Computed values

| compound | space group | system | method | result |
|---|---|---|---|---|
| CaSi₂ (calcium disilicide) | - | film, in (112̄0) orientation,, about 10 Å thick, with Ba for the outermost Ca | PBE | work function 2.98 eV |
| Co₂HfSi₂ | I4/mmm, No. 139 | - | PBEsol | lattice constant a 3.687 Å; lattice constant c 9.520 Å; density 9.046 g/cm³; mean distance to the nearest neighbour 2.341 Å; shortest distance between two atoms 2.213 Å |